Computed values

When a neutral Si-on-C antisite (site 5 of 5) in TaSi4C5 (space group R3m) (40-atom cell) is calculated with PBEsol, the mean outward shift of the defect site's first shell of neighbours is 0.292 Å and the largest shift of a host atom is 0.702 Å.

We ran PBE on V_As⁰ in trigonal Al₂PAs (space group P3m1, No. 156) (36-atom cell) and found that its mean outward shift of the defect site's first shell of neighbours is -0.143 Å and its largest shift of a host atom is 0.573 Å.

When V_C⁰ (site 2 of 2) in monoclinic C (space group C2/m, No. 12) (36-atom cell) is calculated with rev-vdW-DF2, the mean outward shift of the defect site's first shell of neighbours is 0.048 Å and the largest shift of a host atom is 0.077 Å.

We ran PBE on In_Ga⁰ in rhombohedral GaInO₃ (space group R3c, No. 161) (40-atom cell) and found that its mean outward shift of the defect site's first shell of neighbours is 0.115 Å and its largest shift of a host atom is 0.149 Å.

We ran r²SCAN on V_Te⁰ in tetragonal SnTe₂ (space group I4₁/amd, No. 141) (24-atom cell) and found that its mean outward shift of the defect site's first shell of neighbours is 0.281 Å and its largest shift of a host atom is 0.319 Å.

We ran PBEsol on Pb_Se⁰ in trigonal Pb₃S₂Se (space group P3̄m1, No. 164) (36-atom cell) and found that its mean outward shift of the defect site's first shell of neighbours is 0.074 Å and its largest shift of a host atom is 0.082 Å.

We ran PBEsol on Y_Sc⁰ (site 3 of 3) in rhombohedral Sc₃YO₆ (space group R3, No. 146) (40-atom cell) and found that its mean outward shift of the defect site's first shell of neighbours is 0.083 Å and its largest shift of a host atom is 0.095 Å.

We ran PBEsol on V_Ti⁰ (site 1 of 3) in monoclinic Ti₅C₂N₃ (space group C2/m, No. 12) (30-atom cell) and found that its mean outward shift of the defect site's first shell of neighbours is 0.074 Å and its largest shift of a host atom is 0.087 Å.